1. Bi1 In3 Te4 [I4/mmm]: r²SCAN lattice parameter along the a axis 6.346 Å, length of lattice vector c 12.55 Å
2. Al2 Co1 Cu3 Ti2 [Pm], In-on-Al substitution (In_Al) (5-fold site), x_In = 25%: r²SCAN lattice parameter along the a axis 5.726 Å, lattice parameter b 3.283 Å, length of lattice vector c 5.882 Å, average nearest-neighbor distance at the 5-coordinate dopant site 2.657 Å, relative change in volume per atom 3.319 %
3. Ga1 In3 Se4 [P3m1], Hg-on-Ga substitution (Hg_Ga), substitution level 1/4: r2SCAN+D3(BJ) lattice parameter along the a axis 3.989 Å, length of lattice vector c 16.42 Å, average nearest-neighbor distance at the 4-coordinate dopant site 2.706 Å, relative change in volume per atom 0.055 %
4. F1 Li2 O2 Rh1 [P3̄m1]: r²SCAN lattice parameter along the a axis 3.001 Å, length of lattice vector c 6.997 Å
5. Hf1 Ni4 Pt1 [F4̄3m]: GGA-PBEsol lattice parameter along the a axis 6.675 Å
6. Ag1 Hg2 In1 S4 [I4̄2m], Bi-on-Hg substitution (Bi_Hg), substitution level 1/8: r²SCAN lattice parameter along the a axis 5.967 Å, length of lattice vector c 11.66 Å, average nearest-neighbor distance at the 4-coordinate dopant site 2.720 Å, relative change in volume per atom 2.484 %
7. Ag2 Ge1 S3 [Cm]: r²SCAN lattice parameter along the a axis 7.109 Å, lattice parameter b 11.74 Å, length of lattice vector c 3.761 Å, crystal density 4.795 g/cm^3, average nearest-neighbor distance 2.323 Å, average distance from Ag to its 4 nearest neighbors 2.541 Å [experiment: Ag2 Ge1 S3 (orthorhombic, Cmc21): density = 4.82 g/cm³ (experimental)]
8. B4 Hf1 Ta1 [P6/mmm]: r²SCAN lattice parameter along the a axis 3.114 Å, length of lattice vector c 6.763 Å, crystal density 11.78 g/cm^3, average nearest-neighbor distance 2.021 Å, minimum interatomic distance 1.798 Å
9. In2 S2 Se2 Zn1 [P1], As-on-Se substitution (As_Se) (site 2 of 2), substitution level 1/10: r²SCAN lattice parameter along the a axis 5.615 Å, lattice parameter b 5.646 Å, length of lattice vector c 6.882 Å, average nearest-neighbor distance at the 3-coordinate dopant site 2.557 Å, relative change in volume per atom 0.258 %
10. Pd5AuBi2 [I4/mmm]: r²SCAN lattice parameter along the a axis 5.928 Å, length of lattice vector c 8.141 Å, crystal density 13.31 g/cm^3, average nearest-neighbor distance 2.922 Å, average distance from Bi to its 12 nearest neighbors 2.936 Å
11. WC-type niobium(III) nitride [P6̄m2]: r²SCAN lattice parameter along the a axis 2.953 Å, length of lattice vector c 2.876 Å, crystal density 8.175 g/cm^3, average nearest-neighbor distance 2.230 Å, average distance from N to its 6 nearest neighbors 2.230 Å [experiment: a = 2.95 Å (WC type, Nb-rich limit of homogeneity range); NbN (B1 (NaCl), Fm-3m): density = 8.43 g/cm³]
12. Co1 Ni2 Zn1 [R3̄m]: GGA-PBEsol lattice parameter along the a axis 2.503 Å, length of lattice vector c 24.20 Å, crystal density 9.173 g/cm^3, average nearest-neighbor distance 2.456 Å, minimum interatomic distance 2.440 Å
13. YPd4Au3 [Pmma], Cd substituting for Pd (site 1 of 2), 1 in 16: GGA-PBEsol lattice parameter along the a axis 9.257 Å, lattice parameter b 5.902 Å, length of lattice vector c 4.911 Å, average nearest-neighbor distance at the 12-coordinate dopant site 2.897 Å, relative change in volume per atom 0.943 %
14. Ca1 Na1 O4 V1 [Cmcm], W-on-vanadium substitution (W_V), substitution level 1/4: r²SCAN lattice parameter along the a axis 5.942 Å, lattice parameter b 9.336 Å, length of lattice vector c 7.139 Å, average nearest-neighbor distance at the 4-coordinate dopant site 1.779 Å, relative change in volume per atom 2.211 %
15. SnPSe3 [Pc], Si substituting for P (site 1 of 2), 1 in 8: GGA-PBEsol lattice parameter along the a axis 6.799 Å, lattice parameter b 7.631 Å, length of lattice vector c 11.51 Å, average nearest-neighbor distance at the 4-coordinate dopant site 2.256 Å, relative change in volume per atom -0.710 %
16. M-yttrium orthoniobate, Rh-on-Nb substitution (Rh_Nb), substitution level 1/4: r²SCAN lattice parameter along the a axis 6.935 Å, lattice parameter b 10.94 Å, length of lattice vector c 5.048 Å, average nearest-neighbor distance at the 4-coordinate dopant site 1.905 Å, relative change in volume per atom -0.776 %
17. Ga2 O4 Sn1 [Ama2], N-on-O substitution (N_O) (site 1 of 3), substitution level 1/24: r²SCAN lattice parameter along the a axis 8.402 Å, lattice parameter b 9.575 Å, length of lattice vector c 5.158 Å, average nearest-neighbor distance at the 2-coordinate dopant site 1.910 Å, relative change in volume per atom -0.619 %
18. Al11 Ti4 Zn1 [P4mm]: r²SCAN lattice parameter along the a axis 3.884 Å, length of lattice vector c 16.42 Å
19. Ir1 Si1 Ta1 [F4̄3m], Ru-on-Ir substitution (Ru_Ir), substitution level 1/16: r²SCAN lattice parameter along the a axis 5.916 Å, average nearest-neighbor distance at the 8-coordinate dopant site 2.536 Å, relative change in volume per atom -0.081 %
20. Br1 Cl5 Zr2 [Amm2], S-on-Br substitution (S_Br), substitution level 1/4: r2SCAN+D3(BJ) lattice parameter along the a axis 6.064 Å, lattice parameter b 10.96 Å, length of lattice vector c 6.484 Å, average nearest-neighbor distance at the 2-coordinate dopant site 2.432 Å, relative change in volume per atom -1.268 %
21. Bi1 Ga3 Pt4 Sr2 [C222], Sn-on-Ga substitution (Sn_Ga) (4-fold site), substitution level 1/9: GGA-PBEsol lattice parameter along the a axis 6.400 Å, lattice parameter b 6.353 Å, length of lattice vector c 10.34 Å, average nearest-neighbor distance at the 4-coordinate dopant site 2.794 Å, relative change in volume per atom 1.261 %
22. Ga2 Os1 [Fddd], Cd-on-Ga substitution (Cd_Ga), substitution level 1/24: r²SCAN lattice parameter along the a axis 4.745 Å, lattice parameter b 8.275 Å, length of lattice vector c 8.739 Å, average nearest-neighbor distance at the 10-coordinate dopant site 2.739 Å, relative change in volume per atom 1.186 %
23. Pd3 Ti2 [C2/m], Cd-on-Ti substitution (Cd_Ti), substitution level 1/12: r²SCAN lattice parameter along the a axis 4.640 Å, lattice parameter b 14.43 Å, length of lattice vector c 4.641 Å, average nearest-neighbor distance at the 12-coordinate dopant site 2.939 Å, relative change in volume per atom 0.831 %
24. La2Zn3InAl4 [P-4m2]: r²SCAN lattice parameter along the a axis 4.334 Å, length of lattice vector c 11.04 Å